Calculations on TlRbCl$_3$ (space group R$\bar{3}$) with r²SCAN+rVV10 yield a m$_e$* (DOS) of 1.3 m_0, an effective conduction band density of states (300 K) of 3.6e+19 per cm³, an energy distance from the lowest conduction band to the next of 3.13 eV, a m$_h$* of 1.1 m_0, a valence band DOS mass of 3.7 m_0 and an effective density of states for holes at T = 300 K of 1.8e+20 per cm³.